Computed values

Crystal	Space group	System	Functional	Result	lab value
ordered NiSi0.25Ge0.75	#6	-1% uniaxial deformation along [010]	PBEsol	a-axis lattice constant 5.283 Å; unit-cell edge length b 3.399 Å; unit-cell edge length c 5.698 Å; density 7.803 g/cm³; average nearest-neighbor distance ⟨d_NN⟩ 2.309 Å; min. Si–1NN distance 2.259 Å	-
O8Ti3V	#12	-	PBEsol	a-axis lattice constant 9.158 Å; unit-cell edge length b 5.827 Å; unit-cell edge length c 4.577 Å; density 4.386 g/cm³; average nearest-neighbor distance ⟨d_NN⟩ 1.922 Å; β angle of the conventional unit cell 90.28 °	-
Al2As2Sc2TaV	#6	at 3 GPa	PBEsol	a-axis lattice constant 5.184 Å; unit-cell edge length b 3.738 Å; unit-cell edge length c 6.723 Å; density 6.701 g/cm³; average nearest-neighbor distance ⟨d_NN⟩ 2.564 Å; min. V–1NN distance 2.594 Å	-
Co4P2Sm	#136	-	PBE	a-axis lattice constant 7.135 Å; unit-cell edge length c 3.562 Å	-
β-LaSc3B4O12	R32	-2% uniaxial strain along [1-100]	PBEsol	a-axis lattice constant 9.702 Å; unit-cell edge length c 7.962 Å; density 3.849 g/cm³; average nearest-neighbor distance ⟨d_NN⟩ 1.531 Å; min. O–1NN distance 1.372 Å; longest O–X distance (X = first-shell neighbor) 1.385 Å	unstrained LaSc3B4O12 (phase not stated): density 3.8 g/cm³ (single crystal)
Ti3MoSi3Ge	Pmm2	-2.4% biaxial strain in the (001) plane	PBEsol	a-axis lattice constant 3.415 Å; unit-cell edge length b 4.316 Å; unit-cell edge length c 7.725 Å; density 5.782 g/cm³; average nearest-neighbor distance ⟨d_NN⟩ 2.565 Å; min. Ge–1NN distance 2.611 Å	-
ordered HgSe0.8Te0.2	#119	-	PBEsol	a-axis lattice constant 4.414 Å; unit-cell edge length c 30.90 Å; density 7.981 g/cm³; average nearest-neighbor distance ⟨d_NN⟩ 2.682 Å; min. Se–1NN distance 2.667 Å; longest Se–X distance (X = first-shell neighbor) 2.675 Å	-
BaO6SrZr2	#38	-1% isotropic strain within the (001) plane	LDA	a-axis lattice constant 8.158 Å; unit-cell edge length b 5.771 Å; unit-cell edge length c 5.901 Å; density 6.016 g/cm³; average nearest-neighbor distance ⟨d_NN⟩ 2.172 Å; min. Zr–1NN distance 2.023 Å	-
ordered Zr0.25Ti0.75N	#65	+0.8% isotropic strain within the (001) plane	r2SCAN	a-axis lattice constant 6.183 Å; unit-cell edge length b 8.740 Å; unit-cell edge length c 3.055 Å; density 5.850 g/cm³; average nearest-neighbor distance ⟨d_NN⟩ 2.152 Å; min. Ti–1NN distance 2.122 Å	-
EuIr3Pb6	Cmcm	-	PBE+U	a-axis lattice constant 8.420 Å; unit-cell edge length b 27.58 Å; unit-cell edge length c 4.494 Å	-
ordered WGe0.5Si1.5	#38	+1% uniaxial deformation along [100]	PBE	a-axis lattice constant 4.653 Å; unit-cell edge length b 4.607 Å; unit-cell edge length c 7.957 Å; density 10.21 g/cm³; average nearest-neighbor distance ⟨d_NN⟩ 2.625 Å; min. W–1NN distance 2.626 Å	-
NbO6Sr2Zr	#123	at 1.5 GPa	PBE	a-axis lattice constant 4.104 Å; unit-cell edge length c 8.216 Å; density 5.464 g/cm³; average nearest-neighbor distance ⟨d_NN⟩ 2.207 Å; min. Sr–1NN distance 2.887 Å; longest Sr–X distance (X = first-shell neighbor) 2.920 Å	-